DFT results

At the r2SCAN+D4 level, AgHg2AlSe4 (#121) shows a CBM effective mass of 0.08 m_0.